DFT results

amorphous InGaZnO4 of low density (4.75 g/cm³), Zn atom (bonded to 4 O; 3.73 Å from the defect) at an O vacancy holding one H (charge +1; as H on metal; the missing O was bonded to 2 In and 1 Ga; nearest metals Ga at 1.9 Å, In at 2.1 Å, In at 2.5 Å, Ga at 3.3 Å and In at 3.7 Å) / r²SCAN (remark: not checked against measurements; a learned potential made the glass; without the cell's charged background, about 0.2 eV higher per unit of positive charge; with the core hole its sign may differ) / Zn 1s XPS binding energy shift (initial-state approximation) referenced to the mean of all Zn sites in the defect-free film: -0.04 eV / initial-state Zn 1s core-level binding energy shift relative to the same atom in the defect-free structure: 0.16 eV
Si(100)-(2×1), with one H on each dimer atom, (cyclopentadienyl)tris(dimethylamido)hafnium adsorbed, 1.18 nm² cell, gas at 10 Pa / transition-state theory on HSE06-D3(BJ)//r2SCAN+rVV10 (remark: not checked against measurements) / log₁₀ of the equilibrium fractional surface coverage of the undissociated molecule at 250 °C, reactions excluded: -8.1
wurtzite zinc oxide [P63mc], La_Zn defect / r²SCAN / Q_Bader(La), q = +1: 2.05 e
monoclinic HfO2 [P21/c], Sr on Hf's site, net spin 0 μB at charge 0 and 1 μB at charge -1, in a metastable form at charge -1 / DD-r2SCAN (remark: one charge is never the lowest (negative U); the carrier changes its orbital on the way; one vibration describes it poorly; from an extrapolated curve; such barriers missed their lab check, and real ones can be far lower) / ΔE_b for electron capture, q = 0 (classical, from potential energy curves along the configuration coordinate): 0.00 eV / electron capture barrier from Marcus theory (initial charge state 0): 0.08 eV
amorphous 10:1:1 indium-gallium-zinc oxide, In atom (bonded to 6 O; to 5 O without the defect; 3.04 Å from the defect) at an O vacancy (charge 0; the missing O was bonded to 3 In; nearest metals In at 1.8 Å, In at 1.8 Å, In at 3.0 Å, In at 3.2 Å and In at 3.5 Å) / LAK on r2SCAN geometries (remark: such values missed their lab check, which had only other elements; a learned potential made the glass; the sign means little, as η is near 1) / ¹¹⁵In quadrupolar coupling constant C_Q: -310 MHz
3rd TS for Al-O cleavage with HF2⁻(aq) as the etching species and the AlF2(H2O)-OAl(OH)2(H2O) cluster standing in for Al2O3, 3 further explicit waters, etchant at 1 mol/L, a path on which the metal first binds the new group; at this point: Al-O breaks / ωB97M-V/SMD//B3LYP-D4 / Al-O WBO (bond to leaving group): 0.09 / net atomic charge of the aluminum centre from intrinsic atomic orbitals: 1.56 e / partial charge on the leaving oxygen from intrinsic atomic orbital analysis: -0.96 e
the reaction Al(CH3CH(CH3)O)(C2H5)2* → Al(CH3CH(CH3)O)(C2H5)* + C2H5* on Al-terminated γ-TiAl(110) / RPBE//rev-vdW-DF2 / activation barrier relative to the adsorbed reactant: 0.09 eV / transition-state level on the energy profile, with the gas-phase reactant as zero: -0.52 eV
wurtzite-type CoO(0001) surface with a bridging OH coverage of 5.7 nm⁻² (model of the native oxide of Co), reaction O-H* + SiMe3(NMe2) → O-SiMe3* + HNMe2 (SiMe3(NMe2) = (dimethylamino)trimethylsilane), 1.40 nm² slab cell, gas phase at 10 Pa / transition-state theory on rev-vdW-DF2//r2SCAN+rVV10 (remark: this method missed its lab check on sticking probabilities; a lower path may exist; the saddle may be that of another motion; this method nearly closes the oxide's gap; with estimated vibrations) / k_B T² d ln k/dT for the reaction from the adsorbed state at 250 °C: 0.78 eV / log10 of the forward rate constant from the adsorbed state (s⁻¹) at 250 °C: 3.6 / common logarithm of the rate coefficient for the reverse process (per second) at 250 °C: 2.5 / log10 of the reactive uptake coefficient at 250 °C: -8.4